Calculations on an O atom (bonded to 1 Ga and 2 Zn; 3.63 Å from the defect) at interstitial H (charge +1; as a hydroxyl; nearest metals Zn at 2.4 Å, Zn at 2.5 Å, Zn at 2.6 Å, In at 2.7 Å and Zn at 2.9 Å) in a-InGaZnO4 with LAK on r2SCAN geometries (remark: such values missed their lab check; a learned potential made the glass; includes a lasting rearrangement of the glass) yield a nuclear quadrupole coupling constant C_Q of ¹⁷O of 3.61 MHz.